* Ru(101̄5) (stepped surface) with S on one top-plane Ru site: rev-vdW-DF2 vertical offset of S above the highest atoms of the clean substrate -0.13 angstrom, S displacement from the ideal lattice site 0.15 angstrom, distance from the sulfur atom to its nearest ruthenium neighbor 2.40 angstrom, q_Bader(S) -0.57 e, maximum host-atom displacement 0.10 angstrom
* gas-phase reaction HfCp2Cl2 + SiH(OSiH3)3 → Hf(Si(OSiH3)3)CpCl2 + CpH, second reactant: a molecular model of a hydride; surface modeled: silica: transition-state theory with Eckart tunneling on ωB97M-V//ωB97X-D3(BJ) (remark: not checked against measurements) base-10 logarithm of the high-pressure-limit probability of reaction per collision at 100 °C -41.0, base-10 logarithm of the high-pressure-limit probability of reaction per collision at 200 °C -33.8, base-10 logarithm of the high-pressure-limit probability of reaction per collision at 300 °C -29.1, base-10 logarithm of the high-pressure-limit probability of reaction per collision at 400 °C -25.8
* the gas-phase dissociative ionization e⁻ + Nb(O)Me → NbO⁺ + CH3 + 2 e⁻: B2GP-PLYP-D3(BJ)//ωB97X-D3(BJ) (remark: not checked against measurements) reaction threshold energy from thermochemistry at 0 K 9.67 eV
* α-cristobalite SiO₂(101) surface with 4.9 single silanol groups per nm², band of the bend of OH bonded to Hf (2 modes per cell) at the reacting site after the step Hf-O-H* + SiH3(NiPr2) → Hf-O-SiH3* + HNiPr2 (earlier: HfCl4 binds at O-H and loses Cl as HCl, then H2O replaces the grafted group's Cl with OH, releasing HCl (three times)), A_cell = 1.6 nm²: r²SCAN+rVV10 (remark: such values missed their lab check in r2SCAN+rVV10; the product may have lower forms; less sure, as it couples to atoms that were held) harmonic freq. (intensity-weighted avg.) 639 cm^-1, harmonic frequency ω of the deuterated analog (D for H) 478 cm^-1
* monoclinic ordered Sc₀.₁₂₅Al₀.₈₇₅N (space group Cm), interstitial B, ordered alloy: DFT-HSE06 (remark: a lower state may be missing; this method missed its lab check on levels) luminescence band width at room temperature for capture of an electron by the defect with charge +3 0.61 eV
* SiICH₂CHCH₂(a) → CH₂CHCH₂(a) + SiI(a) at the Si-terminated NiSi₂(111) surface: harmonic transition-state theory on r²SCAN+rVV10//rev-vdW-DF2 (remark: the same calculation in rev-vdW-DF2 missed its lab check on barriers; no saddle, as the path falls straight to the products) log10 of the forward rate constant in s⁻¹ at 200 °C 6.0, log10 of the forward rate constant in s⁻¹ at 300 °C 7.4, log10 of the forward rate constant in s⁻¹ at 400 °C 8.5, 300 °C reverse rate constant per site at unit coverages, log10(k/s⁻¹) 11.0
* bixbyite In2O3 (space group Ia-3), Si on In's site, on the 8a site with 6 O neighbours at a mean 2.18 Å, with the pure elements as reservoirs: DFT-HSE06 (remark: not checked against measurements) formation energy ΔEf with the Fermi level at the center of the bandgap -3.11 eV, lowest-formation-energy charge state at midgap 1 e, formation energy E_f of the defect with charge +1 for a Fermi level at the top of the valence band -4.41 eV
* isolated neutral Mg–Hg diatomic system, lowest electronic state found, unrestricted calculation: scalar-relativistic LDA (remark: unlike r2SCAN's) twice the total spin projection (2S_z) at 0.3 Å 2, twice the total spin projection (2S_z) at 1.4 Å 0.00, twice the total spin projection (2S_z) at 1.5 Å 0.00
* amorphous InGaZnO4 of low density (5.53 g/cm³), O atom (bonded to 3 In and 1 Zn; 3.54 Å from the defect) at interstitial H (charge -1; as a hydroxyl; nearest metals Zn at 2.4 Å, Zn at 2.5 Å, Zn at 2.6 Å, In at 3.3 Å and Ga at 3.4 Å): LAK on r²SCAN geometries (remark: such values missed their lab check; a learned potential made the glass; it may ionize in a larger cell; metals trap two of the electrons, and in HSE06 such forms are almost never as stable as charge +1; includes a lasting rearrangement of the glass) ¹⁷O QCC (C_Q) 2.75 MHz
* amorphous InGaZnO_x (In/Ga/Zn molar ratio 2/1/1), O atom (bonded to 2 In, 1 Ga and 1 Zn; 3.29 Å from the defect) at interstitial H (charge +1; as a hydroxyl; nearest metals In at 2.6 Å, Ga at 2.6 Å, In at 2.7 Å, Ga at 2.8 Å and In at 2.8 Å): HSE06 on r²SCAN geometries (remark: such values missed their lab check; a learned potential made the glass) ¹⁷O QCC (C_Q) 2.73 MHz
* Mo(110) with 3.6 I per nm² on its terrace, etch step *MoI3 + *I → MoI4(g) (the Mo is an adatom, and takes I from the terrace), 1.12 nm² cell: r²SCAN+rVV10 (remark: the open-shell product is less sure) ZPE correction to ΔEr to the separated products -0.03 eV
* vitreous TiO₂, reaction Ti-O + HF → Ti-F + H-O of one molecule with one Ti-O bond, representative scissile bond of 1.92 Å, attacked Ti center 6-fold coordinated by O, departing O 3-fold by Ti, angled 97° and 155° from that bond: r²SCAN+rVV10 (remark: a learned potential made the glass; the molecule splits at another bond first; the attacked bond doesn't fully break) calculated Γ-point band gap of the product supercell 2.98 eV